Task: estimate the transition-state theory on optB88-vdW//r²SCAN+rVV10 result for the reaction O-H* + HfCl4 → O-HfCl3* + HCl at a full inhibitor layer of butyltrihydroxysilane (bound by Si(nBu)(OH)3 + OH* → SiC4H11O3* + H2O; 4.2 per nm²) on amorphous HfO$_2$ surface with an OH density of 6.7 nm⁻² (1.19 nm² periodic slab, gas held at 10 Pa) (remark: not checked against measurements; an unconfirmed saddle; one patch of a glass that a learned potential made; other bonds change too; the reference layer relaxed to a lower form; with estimated vibrations).
Answer: log10 of the net rate per site in s⁻¹, ignoring competing reactions (150 °C) -8.1, log10 of the net rate per site in s⁻¹, ignoring competing reactions (250 °C) -6.8 and log10 of the net rate per site in s⁻¹, ignoring competing reactions (350 °C) -5.9

Task: estimate the transition-state theory on r²SCAN+rVV10 result for HfCl4 adsorbed on a full inhibitor layer of 1,2-ethanedithiol (bound by ethanedithiol → C2H5S2* + ½ H2; 6.1 per nm²) on bare Cu(111) (1.48 nm² cell) (remark: not checked against measurements; with estimated vibrations).
Answer: Arrhenius activation energy of molecular desorption (250 °C) 0.66 eV, log10 of the prefactor of molecular desorption in s⁻¹ (250 °C) 16.8, log10 of the rate constant of molecular desorption in s⁻¹ (150 °C) 9.0, log10 of the rate constant of molecular desorption in s⁻¹ (250 °C) 10.5 and log10 of the rate constant of molecular desorption in s⁻¹ (350 °C) 11.5

Task: estimate the rev-vdW-DF2//r²SCAN+rVV10 result for the reaction Ru(tmm)(CO)3 → C7H5O3Ru* + H* (by C-H scission; Ru(tmm)(CO)3 = tricarbonyl(trimethylenemethane)ruthenium) at a full inhibitor layer of butyltrihydroxysilane (bound by Si(nBu)(OH)3 → SiC4H11O3* + ½ H2; 5.1 per nm²), less one molecule per cell, on bare Ru(0001) (1.57 nm² cell) (remark: not checked against measurements; the reference layer relaxed to a lower form).
Answer: reaction energy (from the separated reactants to the adsorbed products) 0.59 eV

Q: What does r²SCAN+rVV10 give for bis(ethylcyclopentadienyl)ruthenium adsorbed on a full inhibitor layer of methanesulfonic acid (bound by MeSO3H → CH3SO3* + ½ H2; 5.6 per nm²), less one molecule per cell, on clean TiN(100) surface (surface cell area 1.78 nm²)?
A: The shortest distance from the molecule's H to the surface's Ti is 2.71 Å, the height of the precursor's Ru above the undisturbed layer's top heavy atom is 3.6 Å and the net Bader charge of the adsorbed molecule is 0.02 e.

Task: estimate the transition-state theory on rev-vdW-DF2//r²SCAN+rVV10 result for the reaction O-[C3H9Si]* + Si(OH)(OtBu)3 → O-Si(OtBu)3* + [C3H9Si]OH (Si(OH)(OtBu)3 = tris(tert-butoxy)(hydroxy)silane) at a full inhibitor layer of (dimethylamino)trimethylsilane (bound by SiMe3(NMe2) + H* → SiC3H9* + C2H7N; 0.7 per nm²) on methylated a-SiO$_2$ representing SiOCH, with surface densities of 2.8 nm⁻² for Si-CH$_3$ and 1.4 nm⁻² for OH (1.45 nm² periodic slab, gas held at 10 Pa) (remark: not checked against measurements; a higher saddle may lie on the way; from a constrained structure, not a true saddle; one patch of a glass that a learned potential made; the slab may have a lower form; with estimated vibrations).
Answer: log10 of the rate constant of the reaction from the adsorbed state in s⁻¹ (250 °C) -19.4

Q: What does r²SCAN+rVV10 give for tetraisopropoxohafnium adsorbed on a full inhibitor layer of aniline (bound by aniline → C6H6N* + ½ H2; 2.7 per nm²) on W(110) (clean surface) (surface cell area 1.48 nm²)?
A: The shortest distance from the molecule's H to an inhibitor's H is 2.12 Å, the height of the precursor's Hf above the undisturbed layer's top heavy atom is 1.2 Å and the net Bader charge of the adsorbed molecule is -0.03 e.

Q: What does transition-state theory on rev-vdW-DF2//r²SCAN+rVV10 give for MoOCl4 adsorbed on OH- and H-passivated Si(100)-(2×1) with one of each on every dimer and the OH groups lined up on a single side of the row (1.18 nm² periodic slab, gas held at 10 Pa) (remark: not checked against measurements; an electron probably moves on adsorption)?
A: The log10 of the equilibrium fractional coverage by the intact molecule, ignoring reactions (250 °C) is -3.0.